{"compound": "cubic AgAl7", "space_group": "Fm-3m, cubic", "method": "r²SCAN+SOC", "density of states within about 0.2 eV of the Fermi level [states/eV per atom]": 0.277}
{"compound": "triclinic CdS3Te2Zn4", "space_group": "P1, triclinic", "method": "Stillinger-Weber (force field)", "volume [Å³/atom]": 24.2}
{"compound": "tetragonal In2N4ScY", "space_group": "I-4m2, tetragonal", "system": "+1.5% (001) biaxial strain", "method": "B1WC", "calculated band gap [eV]": 2.15}
{"compound": "Nb2IrPt5", "space_group": "I4/mmm", "system": "-3% uniaxial strain along [100], other dimensions held", "method": "HSE", "density of states within about 0.2 eV of the Fermi level [states/eV per atom]": 0.670, "energy relative to the unstrained cell [meV/atom]": 22.28, "uniaxial stress, positive in tension [GPa]": -16.66}